Task: estimate the r²SCAN+rVV10 result for Mg3HgTe4 [P-4m2, no. 115] (temperature: 300).
Answer: phonon thermal conductivity κ_ph in the direction where it is highest, from the Boltzmann equation with r2SCAN at 300 K 2.08 W/mK, Tr(κ_L)/3 of the isotopically pure material at 300 K (BTE, r2SCAN functional) 1.72 W/mK, Γ_4ph/Γ_total of heat-carrying phonons (r2SCAN+vdW, 300 K) 26 %, phonon mean free path at 50% cumulative lattice thermal conductivity at 300 K (BTE, r2SCAN) 16.4 nm, κ_L along a at 300 K (BTE, r2SCAN) 2.08 W/mK and lattice contribution to the thermal conductivity along b at 300 K (Boltzmann transport, r2SCAN meta-GGA) 2.08 W/mK

Q: What does DFT-r2SCAN give for Al3BO6 [Pnma] (temperature: 300, grain: 20)?
A: The phonon thermal conductivity κ_ph in the direction where it is highest, from the Boltzmann equation with r2SCAN at 300 K is 17.99 W/mK, the Tr(κ_L)/3 of the isotopically pure material at 300 K (BTE, r2SCAN functional) is 15.24 W/mK, the τ_4ph⁻¹/τ_tot⁻¹ for heat-carrying modes (r2SCAN-BTE, T = 300 K) is 3.2 %, the phonon mean free path at 50% cumulative lattice thermal conductivity at 300 K (BTE, r2SCAN) is 39.0 nm, the κ_L along a at 300 K (BTE, r2SCAN) is 17.99 W/mK and the lattice contribution to the thermal conductivity along b at 300 K (Boltzmann transport, r2SCAN meta-GGA) is 12.79 W/mK.

Task: estimate the DFT-r2SCAN result for Sr3TeO6 [P2_1/c, no. 14] (temperature: 300).
Answer: phonon thermal conductivity κ_ph in the direction where it is highest, from the Boltzmann equation with r2SCAN at 300 K 2.35 W/mK, Tr(κ_L)/3 of the isotopically pure material at 300 K (BTE, r2SCAN functional) 2.10 W/mK, τ_4ph⁻¹/τ_tot⁻¹ for heat-carrying modes (r2SCAN-BTE, T = 300 K) 16.4 %, phonon mean free path at 50% cumulative lattice thermal conductivity at 300 K (BTE, r2SCAN) 19.4 nm, κ_L along a at 300 K (BTE, r2SCAN) 1.95 W/mK and lattice contribution to the thermal conductivity along b at 300 K (Boltzmann transport, r2SCAN meta-GGA) 2.01 W/mK

Task: estimate the DFT-r2SCAN result for ZnInGaGeN4 [I-4, no. 82] (temperature: 300).
Answer: phonon thermal conductivity κ_ph in the direction where it is highest, from the Boltzmann equation with r2SCAN at 300 K 59.49 W/mK, Tr(κ_L)/3 of the isotopically pure material at 300 K (BTE, r2SCAN functional) 61.05 W/mK, τ_4ph⁻¹/τ_tot⁻¹ for heat-carrying modes (r2SCAN-BTE, T = 300 K) 3.7 %, phonon mean free path at 50% cumulative lattice thermal conductivity at 300 K (BTE, r2SCAN) 257.0 nm, κ_L along a at 300 K (BTE, r2SCAN) 59.49 W/mK and lattice contribution to the thermal conductivity along b at 300 K (Boltzmann transport, r2SCAN meta-GGA) 59.49 W/mK

Q: What does DFT-r2SCAN give for TbMoN3 [I4_1, no. 80] (temperature: 300)?
A: The phonon thermal conductivity κ_ph in the direction where it is highest, from the Boltzmann equation with r2SCAN at 300 K is 1.55 W/mK, the Tr(κ_L)/3 of the isotopically pure material at 300 K (BTE, r2SCAN functional) is 1.46 W/mK, the τ_4ph⁻¹/τ_tot⁻¹ for heat-carrying modes (r2SCAN-BTE, T = 300 K) is 12.0 %, the phonon mean free path at 50% cumulative lattice thermal conductivity at 300 K (BTE, r2SCAN) is 42.8 nm, the κ_L along a at 300 K (BTE, r2SCAN) is 1.41 W/mK and the lattice contribution to the thermal conductivity along b at 300 K (Boltzmann transport, r2SCAN meta-GGA) is 1.41 W/mK.

Task: estimate the DFT-r2SCAN result for ZnGa2GeN4 [I-42m, no. 121] (temperature: 300).
Answer: phonon thermal conductivity κ_ph in the direction where it is highest, from the Boltzmann equation with r2SCAN at 300 K 91.89 W/mK, Tr(κ_L)/3 of the isotopically pure material at 300 K (BTE, r2SCAN functional) 98.07 W/mK, τ_4ph⁻¹/τ_tot⁻¹ for heat-carrying modes (r2SCAN-BTE, T = 300 K) 3.4 %, phonon mean free path at 50% cumulative lattice thermal conductivity at 300 K (BTE, r2SCAN) 351.7 nm, κ_L along a at 300 K (BTE, r2SCAN) 86.96 W/mK and lattice contribution to the thermal conductivity along b at 300 K (Boltzmann transport, r2SCAN meta-GGA) 86.96 W/mK

Q: What does DFT-r2SCAN give for CaAs2O6 [P-31m, no. 162] (temperature: 300)?
A: The phonon thermal conductivity κ_ph in the direction where it is highest, from the Boltzmann equation with r2SCAN at 300 K is 21.83 W/mK, the Tr(κ_L)/3 of the isotopically pure material at 300 K (BTE, r2SCAN functional) is 17.30 W/mK, the τ_4ph⁻¹/τ_tot⁻¹ for heat-carrying modes (r2SCAN-BTE, T = 300 K) is 3.1 %, the phonon mean free path at 50% cumulative lattice thermal conductivity at 300 K (BTE, r2SCAN) is 35.4 nm, the κ_L along a at 300 K (BTE, r2SCAN) is 21.83 W/mK and the lattice contribution to the thermal conductivity along b at 300 K (Boltzmann transport, r2SCAN meta-GGA) is 21.83 W/mK.

Task: estimate the DFT-r2SCAN result for RaLa2ZnTe5 [I4/mcm, no. 140] (temperature: 300).
Answer: phonon thermal conductivity κ_ph in the direction where it is highest, from the Boltzmann equation with r2SCAN at 300 K 0.57 W/mK, Tr(κ_L)/3 of the isotopically pure material at 300 K (BTE, r2SCAN functional) 0.55 W/mK, τ_4ph⁻¹/τ_tot⁻¹ for heat-carrying modes (r2SCAN-BTE, T = 300 K) 12.7 %, phonon mean free path at 50% cumulative lattice thermal conductivity at 300 K (BTE, r2SCAN) 11.1 nm, κ_L along a at 300 K (BTE, r2SCAN) 0.57 W/mK and lattice contribution to the thermal conductivity along b at 300 K (Boltzmann transport, r2SCAN meta-GGA) 0.57 W/mK

Task: estimate the DFT-r2SCAN result for sulvanite-type Cu3VTe4 [P-43m, no. 215] (temperature: 300).
Answer: phonon thermal conductivity κ_ph in the direction where it is highest, from the Boltzmann equation with r2SCAN at 300 K 6.43 W/mK, Tr(κ_L)/3 of the isotopically pure material at 300 K (BTE, r2SCAN functional) 6.57 W/mK, τ_4ph⁻¹/τ_tot⁻¹ for heat-carrying modes (r2SCAN-BTE, T = 300 K) 12.3 %, phonon mean free path at 50% cumulative lattice thermal conductivity at 300 K (BTE, r2SCAN) 101.3 nm, κ_L along a at 300 K (BTE, r2SCAN) 6.43 W/mK and lattice contribution to the thermal conductivity along b at 300 K (Boltzmann transport, r2SCAN meta-GGA) 6.43 W/mK

Q: What does DFT-r2SCAN give for KNiF5 [P2_1/c, no. 14]?
A: The phonon thermal conductivity κ_ph in the direction where it is highest, from the Boltzmann equation with r2SCAN at 300 K is 1.18 W/mK.

Task: estimate the DFT-r2SCAN result for CaPb2SnTe4 [R-3m, no. 166] (temperature: 300).
Answer: phonon thermal conductivity κ_ph in the direction where it is highest, from the Boltzmann equation with r2SCAN at 300 K 0.73 W/mK, Tr(κ_L)/3 of the isotopically pure material at 300 K (BTE, r2SCAN functional) 0.69 W/mK, τ_4ph⁻¹/τ_tot⁻¹ for heat-carrying modes (r2SCAN-BTE, T = 300 K) 20.1 %, phonon mean free path at 50% cumulative lattice thermal conductivity at 300 K (BTE, r2SCAN) 4.6 nm, κ_L along a at 300 K (BTE, r2SCAN) 0.73 W/mK and lattice contribution to the thermal conductivity along b at 300 K (Boltzmann transport, r2SCAN meta-GGA) 0.73 W/mK

Q: What does r²SCAN+rVV10 give for NaAcO2 [P2_1/c, no. 14] (temperature: 300)?
A: The phonon thermal conductivity κ_ph in the direction where it is highest, from the Boltzmann equation with r2SCAN at 300 K is 2.35 W/mK, the Tr(κ_L)/3 of the isotopically pure material at 300 K (BTE, r2SCAN functional) is 1.97 W/mK, the τ_4ph⁻¹/τ_tot⁻¹ for heat-carrying modes (r2SCAN-BTE, T = 300 K) is 11.0 %, the phonon mean free path at 50% cumulative lattice thermal conductivity at 300 K (BTE, r2SCAN) is 19.2 nm, the κ_L along a at 300 K (BTE, r2SCAN) is 2.13 W/mK and the lattice contribution to the thermal conductivity along b at 300 K (Boltzmann transport, r2SCAN meta-GGA) is 1.61 W/mK.

Task: estimate the DFT-r2SCAN result for Cu3Au3Ta2Te8 [R3m, no. 160] (temperature: 300).
Answer: phonon thermal conductivity κ_ph in the direction where it is highest, from the Boltzmann equation with r2SCAN at 300 K 1.78 W/mK, Tr(κ_L)/3 of the isotopically pure material at 300 K (BTE, r2SCAN functional) 1.78 W/mK, τ_4ph⁻¹/τ_tot⁻¹ for heat-carrying modes (r2SCAN-BTE, T = 300 K) 10.9 %, phonon mean free path at 50% cumulative lattice thermal conductivity at 300 K (BTE, r2SCAN) 96.0 nm, κ_L along a at 300 K (BTE, r2SCAN) 1.77 W/mK and lattice contribution to the thermal conductivity along b at 300 K (Boltzmann transport, r2SCAN meta-GGA) 1.77 W/mK

Q: What does DFT-r2SCAN give for MgAs2O6 [P-31m, no. 162] (temperature: 300)?
A: The phonon thermal conductivity κ_ph in the direction where it is highest, from the Boltzmann equation with r2SCAN at 300 K is 24.81 W/mK, the Tr(κ_L)/3 of the isotopically pure material at 300 K (BTE, r2SCAN functional) is 19.83 W/mK, the τ_4ph⁻¹/τ_tot⁻¹ for heat-carrying modes (r2SCAN-BTE, T = 300 K) is 4.0 %, the phonon mean free path at 50% cumulative lattice thermal conductivity at 300 K (BTE, r2SCAN) is 45.1 nm, the κ_L along a at 300 K (BTE, r2SCAN) is 24.81 W/mK and the lattice contribution to the thermal conductivity along b at 300 K (Boltzmann transport, r2SCAN meta-GGA) is 24.81 W/mK.

Task: estimate the DFT-r2SCAN result for RhBO3 [R-3c, no. 167] (temperature: 300, grain: 20).
Answer: phonon thermal conductivity κ_ph in the direction where it is highest, from the Boltzmann equation with r2SCAN at 300 K 65.74 W/mK, Tr(κ_L)/3 of the isotopically pure material at 300 K (BTE, r2SCAN functional) 63.59 W/mK, τ_4ph⁻¹/τ_tot⁻¹ for heat-carrying modes (r2SCAN-BTE, T = 300 K) 2.9 %, phonon mean free path at 50% cumulative lattice thermal conductivity at 300 K (BTE, r2SCAN) 153.7 nm, κ_L along a at 300 K (BTE, r2SCAN) 65.74 W/mK and lattice contribution to the thermal conductivity along b at 300 K (Boltzmann transport, r2SCAN meta-GGA) 65.74 W/mK

Task: estimate the DFT-r2SCAN result for TlGe2BO6 [I4_1/a, no. 88] (temperature: 300).
Answer: phonon thermal conductivity κ_ph in the direction where it is highest, from the Boltzmann equation with r2SCAN at 300 K 1.10 W/mK, Tr(κ_L)/3 of the isotopically pure material at 300 K (BTE, r2SCAN functional) 0.93 W/mK, τ_4ph⁻¹/τ_tot⁻¹ for heat-carrying modes (r2SCAN-BTE, T = 300 K) 26.3 %, phonon mean free path at 50% cumulative lattice thermal conductivity at 300 K (BTE, r2SCAN) 18.0 nm, κ_L along a at 300 K (BTE, r2SCAN) 0.85 W/mK and lattice contribution to the thermal conductivity along b at 300 K (Boltzmann transport, r2SCAN meta-GGA) 0.85 W/mK

Task: estimate the DFT-r2SCAN result for Al2Si2O7 [Pmn2_1, no. 31].
Answer: phonon thermal conductivity κ_ph in the direction where it is highest, from the Boltzmann equation with r2SCAN at 300 K 6.26 W/mK

Task: estimate the r²SCAN+rVV10 result for LiCd5As3Se [Ibca, no. 73] (temperature: 300).
Answer: phonon thermal conductivity κ_ph in the direction where it is highest, from the Boltzmann equation with r2SCAN at 300 K 0.57 W/mK, Tr(κ_L)/3 of the isotopically pure material at 300 K (BTE, r2SCAN functional) 0.49 W/mK, τ_4ph⁻¹/τ_tot⁻¹ for heat-carrying modes (r2SCAN-BTE, T = 300 K) 18.2 %, phonon mean free path at 50% cumulative lattice thermal conductivity at 300 K (BTE, r2SCAN) 31.7 nm, κ_L along a at 300 K (BTE, r2SCAN) 0.48 W/mK and lattice contribution to the thermal conductivity along b at 300 K (Boltzmann transport, r2SCAN meta-GGA) 0.57 W/mK

Q: What does DFT-r2SCAN give for ZnGaGeN3 [P2_1, no. 4] (temperature: 300)?
A: The phonon thermal conductivity κ_ph in the direction where it is highest, from the Boltzmann equation with r2SCAN at 300 K is 81.03 W/mK, the Tr(κ_L)/3 of the isotopically pure material at 300 K (BTE, r2SCAN functional) is 82.16 W/mK, the phonon mean free path at 50% cumulative lattice thermal conductivity at 300 K (BTE, r2SCAN) is 544.1 nm, the κ_L along a at 300 K (BTE, r2SCAN) is 73.76 W/mK, the lattice contribution to the thermal conductivity along b at 300 K (Boltzmann transport, r2SCAN meta-GGA) is 81.03 W/mK and the c-axis lattice thermal conductivity at 300 K from the Boltzmann transport equation with r2SCAN is 73.29 W/mK.

Task: estimate the DFT-r2SCAN result for MgMnV(BO3)2 [Pnn2, no. 34] (temperature: 300) (remark: without scattering by spins).
Answer: phonon thermal conductivity κ_ph in the direction where it is highest, from the Boltzmann equation with r2SCAN at 300 K 9.04 W/mK, Tr(κ_L)/3 of the isotopically pure material at 300 K (BTE, r2SCAN functional) 8.33 W/mK, κ_L along a at 300 K (BTE, r2SCAN) 9.04 W/mK, lattice contribution to the thermal conductivity along b at 300 K (Boltzmann transport, r2SCAN meta-GGA) 8.01 W/mK and c-axis lattice thermal conductivity at 300 K from the Boltzmann transport equation with r2SCAN 7.70 W/mK

Task: estimate the DFT-r2SCAN result for ZnBe4Te5 [I-4m2, no. 119] (temperature: 300).
Answer: phonon thermal conductivity κ_ph in the direction where it is highest, from the Boltzmann equation with r2SCAN at 300 K 29.26 W/mK, Tr(κ_L)/3 of the isotopically pure material at 300 K (BTE, r2SCAN functional) 29.23 W/mK, τ_4ph⁻¹/τ_tot⁻¹ for heat-carrying modes (r2SCAN-BTE, T = 300 K) 10.0 %, phonon mean free path at 50% cumulative lattice thermal conductivity at 300 K (BTE, r2SCAN) 98.3 nm, κ_L along a at 300 K (BTE, r2SCAN) 29.26 W/mK and lattice contribution to the thermal conductivity along b at 300 K (Boltzmann transport, r2SCAN meta-GGA) 29.26 W/mK

Task: estimate the DFT-r2SCAN result for Cd2SeS [Pna21].
Answer: phonon thermal conductivity κ_ph in the direction where it is highest, from the Boltzmann equation with r2SCAN at 300 K 7.46 W/mK and κ_L/κ_L,bulk for a grain size of 50 nm (r2SCAN, 300 K) 28 %

Task: estimate the r²SCAN+rVV10 result for Pt2SnSiSe2 [R3, no. 146] (temperature: 300).
Answer: phonon thermal conductivity κ_ph in the direction where it is highest, from the Boltzmann equation with r2SCAN at 300 K 11.61 W/mK, Tr(κ_L)/3 of the isotopically pure material at 300 K (BTE, r2SCAN functional) 11.53 W/mK, τ_4ph⁻¹/τ_tot⁻¹ for heat-carrying modes (r2SCAN-BTE, T = 300 K) 2.0 %, phonon mean free path at 50% cumulative lattice thermal conductivity at 300 K (BTE, r2SCAN) 148.2 nm, κ_L along a at 300 K (BTE, r2SCAN) 11.61 W/mK and lattice contribution to the thermal conductivity along b at 300 K (Boltzmann transport, r2SCAN meta-GGA) 11.61 W/mK

Task: estimate the DFT-r2SCAN result for Rb3Ba4AgHf2Zr2Nb4O24 [Cmm2, no. 35].
Answer: phonon thermal conductivity κ_ph in the direction where it is highest, from the Boltzmann equation with r2SCAN at 300 K 3.00 W/mK